Simulation summary

metal-insulator-metal stack (amorphous ZrO₂, TiN(001) electrodes, O excess of 5.2 atoms/nm²), O atom (bonded to 1 Ti at 1.97 Å and 2 Zr at 2.09 to 2.10 Å; 0.4 Å from the defect's centre; 2.0 Å into the amorphous ZrO2 from the electrode's outer plane) at an O vacancy (2.0 Å into the amorphous ZrO2 from the electrode's outer plane) in a stack
functional: LAK ΔSCF on r2SCAN geometries
remark: atoms' shifts narrowly missed their lab check; one small model of the interface; includes a wider rearrangement of the stack; atoms move off their sites; the defect has rebonded away from its first site
core-level O 1s binding-energy shift (relative to the same atom without the defect): 0.85 eV

film of ZrO₂ on SiO₂-covered Si(001), O atom (bonded to 2 Si at 1.64 Å with an angle of 149°; 1.6 Å from the defect's centre; at the Si/SiO2 interface at the channel's lower face) at a Si dangling bond (backed by two Si and one O) (charge 0; spin moment 1 μB; 0.5 Å into the Si from the Si/SiO2 interface at the channel's lower face) in a stack
functional: HSE06 ΔSCF
remark: atoms' shifts narrowly missed their lab check; one small model of the interface; the mean of any spin-split line
core-level O 1s binding-energy shift (relative to the same atom without the defect): -0.08 eV

non-crystalline In-Zn oxide of metal composition In:Zn = 1:3, O atom (of a hydroxyl; neighbours Zn at 2.12 Å (which has 4 O), In at 2.21 Å (6 O), In at 2.27 Å (4 O); H at 0.969 Å; 0.97 Å from the defect) at an O vacancy holding two H (charge +2; as one H on metal and a hydroxyl; the missing O was bonded to 1 In and 3 Zn; nearest metals In at 1.9 Å, Zn at 2.2 Å, Zn at 2.2 Å, Zn at 2.3 Å and In at 3.3 Å)
functional: LAK ΔSCF on r2SCAN geometries
remark: a learned potential made the glass; without the cell's charged background, about 0.2 eV higher per unit of positive charge
core-level O 1s binding-energy shift (relative to its element's mean in the defect-free film): 2.20 eV

a-InGaZnO (In:Ga:Zn = 3:1:1), O atom (neighbours Ga at 1.77 Å (which has 5 O), Ga at 1.82 Å (5 O); 2.56 Å from the defect) at interstitial H (charge -1; as H on metal; nearest metals In at 1.8 Å, In at 2.2 Å, In at 2.8 Å, Ga at 3.6 Å and In at 3.6 Å)
functional: HSE06 ΔSCF on r2SCAN geometries
remark: not checked against measurements; a learned potential made the glass; the structure isn't a minimum in HSE06; usually not the lowest form at this charge; includes a lasting rearrangement of the glass; without the cell's charged background, about 0.2 eV higher per unit of positive charge
core-level O 1s binding-energy shift (relative to its element's mean in the defect-free film): -1.07 eV